Simulation summary

TlRb₂As in Amm2 was studied in DFT (r2SCAN), where its bulk elastic modulus equals 16 GPa. Within DFT-PBEsol, HfZrNi2Ge2 in Pmn21 is found to have a formation energy per atom of -0.84 eV/atom. Within LAK, B₂CSe in I4̄2d is found to have an atomic volume of 10.0 Å^3/atom. The neutral v_Mo defect in VMoSe₄ in Pmma (24-atom cell, from the pure elements) was studied in optB86b-vdW (remark: doubtful: it includes the strain energy of another functional's geometry), where its formation enthalpy equals 3.59 eV. Within DFT (LDA), the AuZr(101) surface in P4/nmm (12.2 Å film) (remark: doubtful: it includes the strain energy of another functional's geometry) is found to have a surface energy per unit area of 2.17 J m⁻². the GaMg₃(111) surface in Pm3̄m (5.0 Å film) was studied in hybrid DFT (HSE06) (remark: doubtful), where its density of states within about 0.2 eV of the Fermi energy equals 0.347 states/eV per atom. Within r2SCAN+SOC, the neutral Zrᵢ defect in ZrPt₃TeSe₇ in P3m1 (36-atom cell, from the pure elements) (remark: doubtful: it includes the strain energy of another functional's geometry) is found to have a formation enthalpy of -1.34 eV. Within optB88-vdW, a neutral vanadium-on-rhodium antisite defect in RhV₃Hf₂ in R3̄m (24-atom cell, from the pure elements) (remark: doubtful: it includes the strain energy of another functional's geometry) is found to have a formation enthalpy of 1.70 eV.